Simulation summary

| formula | system | functional | remark | axial ⁹¹Zr hyperfine coupling b (A∥ = a + 2b) [MHz] |
|---|---|---|---|---|
| monoclinic ZrO2 | Cu dopant on a Zr site, charge -2, spin 1/2, about C1 symmetry, nucleus: Zr with 7 O at 2.01 to 2.31 Å, 3.6 Å from the atom with the most spin | hybrid DFT (HSE06) | hardly checked against measurements for such a metal; the isotropic part lacks core polarization | -0.66 |